Simulation summary

We ran PET-MAD-S 1.6 (machine-learned potential) on ScTlGeCl$_{6}$ (P312) and found that its elastic constant C$_{44}$ is 6.71 GPa, its Poisson's ratio (Voigt–Reuss–Hill average) is 0.374, its polycrystalline P-wave velocity is 2.760 km s⁻¹, its shear sound speed (polycrystalline) is 1.239 km s⁻¹ and its Debye characteristic temperature from elastic data is 132.8 K.
We ran hybrid DFT (HSE06) on Hf$_{5}$Ag (P4/mmm) and found that its average volume per atom is 21.9 Å^3/atom.
When GaAl$_{6}$As$_{7}$ (I-4m2) is calculated with PET-OMat-S (machine-learned potential), the ΔH$_{f}$ is -0.46 eV per atom.
We ran DFT-PBEsol on MgLa$_{2}$YN (P4/mmm) and found that its mass density is 5.577 g/cm^3, its mean nearest-neighbour (NN) spacing is 2.626 Å, its length of lattice vector a is 5.154 Å, its c is 4.540 Å and its average of the 12 shortest interatomic distances from the Y site is 3.504 Å.
When SnSi$_{2}$ (C2/m) is calculated with DFT-PBEsol, the K$_{0}$ is 71 GPa.
When In3AlAs3Sb (Pmm2) is calculated with DFT (r2SCAN), the ΔH$_{f}$ is -0.38 eV per atom.
When K$_{2}$TeBr$_{4}$I$_{2}$ (I4/m) is calculated with DFT (r2SCAN) (remark: without LO-TO splitting), the maximum zone-center phonon frequency (no LO-TO splitting) is 176 1/cm.
When γ-H$_{4}$NBr (P4/nmm) (ε_[100] = -0.75%, uniaxial) is calculated with rVV10, the E(ε) − E(0) is 0.045 meV atom⁻¹ and the uniaxial normal stress (compression negative) is -0.179 GPa.
When Ni2CuAl3 (P2/m) is calculated with DFT (r2SCAN), the average volume per atom is 12.1 Å^3/atom.
When VS$_{2}$ (R-3m) (biaxially strained by -1.6% in the (0001) plane) is calculated with r²SCAN+D3(BJ), the length of lattice vector a is 3.119 Å, the c is 17.93 Å, the mass density is 3.794 g/cm^3, the mean nearest-neighbour (NN) spacing is 2.324 Å, the shortest V–neighbor distance in the first coordination shell is 2.324 Å and the d$_{max}$ from V to its first coordination shell is 2.324 Å.
When Na2LaScSeS3 (Pm) (+1% biaxial strain in the (010) plane) is calculated with r²SCAN+rVV10, the average volume per atom is 23.6 Å^3/atom.
We ran r²SCAN+rVV10 on ScTlSnBr$_{6}$ (P312) (+1.5% uniaxial deformation along [1-100], cell otherwise fixed) and found that its E(ε) − E(0) is 0.786 meV atom⁻¹ and its uniaxial normal stress (compression negative) is 0.485 GPa.
We ran DFT (r2SCAN) on TaTi3C2N2 (I4/mmm) and found that its calculated VBM–CBM gap is 0.00 eV.
We ran hybrid DFT (HSE06) on SrCu3S2O2 (Amm2) (remark: doubtful: it relaxed to a cell whose proportions differ from the given one's by over 8%) and found that its ΔH$_{f}$ is -0.71 eV per atom.
When BeCdO$_{2}$ (I-42d) (ε_[100] = +2%, uniaxial) is calculated with hybrid DFT (HSE06), the calculated VBM–CBM gap is 2.89 eV.
We ran sX-LDA on Mg$_{2}$Ge$_{2}$PBiAs$_{2}$ (C2) (remark: doubtful: it includes the strain energy of another functional's geometry) and found that its mixing enthalpy with respect to C2 Mg$_{2}$Ge$_{2}$PAs$_{3}$ and C2 Mg$_{2}$Ge$_{2}$PBi$_{3}$ is 19.15 meV atom⁻¹.
When Sr$_{4}$PN$_{3}$ (Cm) is calculated with PET-OMAD-S (machine-learned potential), the K$_{0}$ is 29 GPa.
When Mn2FePd (Pmm2) (at 4 GPa) is calculated with DFT-PBEsol (remark: doubtful), the frequency of the lowest Γ-point optical mode (negative values denote imaginary frequencies) is 136.9 1/cm.
When NbCuRhAl (P4mm) is calculated with OFR2, the density of electronic states g(E) within roughly 0.2 eV on either side of the Fermi level is 0.624 states/eV per atom and the mean Fermi velocity ⟨v$_{F}$⟩ is 3.961 10⁵ m/s.
When ordered Cs$_{0.5}$Rb$_{0.5}$NaTiO$_{3}$ (Amm2) is calculated with hybrid DFT (HSE06), the highest Gamma-point phonon wavenumber of the calculated cell is 824.5 1/cm.
When MoPd$_{4}$ (R-3m) (biaxially strained by +0.75% in the (0001) plane) is calculated with hybrid DFT (HSE06), the calculated VBM–CBM gap is 0.00 eV.
We ran DFT-PBEsol on AgInSTe (I2$_{1}$2$_{1}$2$_{1}$) and found that its G$_{Hill}$ is 14.49 GPa, its Young's modulus (Voigt–Reuss–Hill average) is 39.65 GPa, its Poisson's ratio (Voigt–Reuss–Hill average) is 0.368, its polycrystalline P-wave velocity is 3.504 km s⁻¹, its shear sound speed (polycrystalline) is 1.600 km s⁻¹ and its Debye characteristic temperature from elastic data is 176.7 K.
When Ag2TeF6 (R-3) is calculated with r²SCAN+D3(BJ), the mass density is 5.711 g/cm^3, the mean nearest-neighbour (NN) spacing is 2.171 Å, the length of lattice vector a is 6.312 Å, the c is 11.56 Å and the average of the 3 shortest interatomic distances from the F site is 2.349 Å.
When Ba$_{3}$Pd$_{3}$Zn$_{3}$Ga$_{2}$Si (Cm) is calculated with hybrid DFT (HSE06) (remark: doubtful), the mixing enthalpy with respect to R3m BaPdZnGa and R3m BaPdZnSi is 4.177 meV atom⁻¹.